Simulation summary

Compound; Space group; System; Functional; Remark; Result
Mg6CoNiO8; P4/mmm; neutral oxygen-site vacancy (V(O)) (next to 5 Mg and 1 Ni), 32-atom supercell; EV93; doubtful: the moment doesn't fit the electron count, so bands are partly filled on this k-mesh; "net spin magnetic moment per cell 9.319 Bohr magnetons; maximum site-projected spin moment 2.586 Bohr magnetons"
titanite-type CaGe2O5; C2/c; phosphorus replacing oxygen (P(O)) (site 1 of 3), 1 in every 20 substituted; LDA; -; "net spin magnetic moment per cell 1 Bohr magnetons; maximum site-projected spin moment 0.879 Bohr magnetons"
BaNiO3; P63mc; Al substituting for Ni, 1 in 6; GGA-PBEsol; doubtful: the moment doesn't fit the electron count, so bands are partly filled on this k-mesh; "net spin magnetic moment per cell 0.829 Bohr magnetons; maximum site-projected spin moment 0.078 Bohr magnetons"
ilmenite nickel titanate; -; lead replacing titanium (Pb(Ti)), 1 in every 8 substituted; r²SCAN; not the ground state; "net spin magnetic moment per cell 16 Bohr magnetons; maximum site-projected spin moment 1.658 Bohr magnetons"
RuIr3; Pm-3m; Fe substituting for Ir, 1 in 24; GGA-PBEsol; doubtful; net spin magnetic moment per cell 1.693 Bohr magnetons
SrTa2V2O11; Cm; zirconium replacing vanadium (Zr(V)) (site 2 of 2), 1 in every 4 substituted; r²SCAN; -; "net spin magnetic moment per cell 1 Bohr magnetons; maximum site-projected spin moment 0.759 Bohr magnetons"
KZnSb; P-6m2; aluminum replacing zinc (Al(Zn)), 1 in every 8 substituted; HSE12s; doubtful; "net spin magnetic moment per cell 0.000 Bohr magnetons; maximum site-projected spin moment 0.000 Bohr magnetons"
Mg2Cr3GaS8; R-3m; neutral magnesium-site vacancy (V(Mg)), 28-atom supercell; SOGGA; not the ground state; "net spin magnetic moment per cell 16 Bohr magnetons; maximum site-projected spin moment 2.819 Bohr magnetons"
In2PAs; P3m1; Si substituting for P (site 3 of 4), 1 in 12; HSE; doubtful; "net spin magnetic moment per cell 0.000 Bohr magnetons; maximum site-projected spin moment 0.000 Bohr magnetons"
Mg6S5Se; C2/m; arsenic replacing sulfur (As(S)) (site 2 of 3), 1 in every 20 substituted; r2SCAN+D3(BJ)-ATM; -; "net spin magnetic moment per cell 1 Bohr magnetons; maximum site-projected spin moment 0.420 Bohr magnetons"
Ga5Al3Se7S; P3m1; phosphorus replacing selenium (P(Se)) (site 3 of 7), 14.3% P-doped; LDA; doubtful; "net spin magnetic moment per cell 0.225 Bohr magnetons; maximum site-projected spin moment 0.058 Bohr magnetons"
ZnCrAlS4; Imma; Pb substituting for Al, 1 in 4; r²SCAN; doubtful: the moment doesn't fit the electron count, so bands are partly filled on this k-mesh; "net spin magnetic moment per cell 11.11 Bohr magnetons; maximum site-projected spin moment 2.825 Bohr magnetons"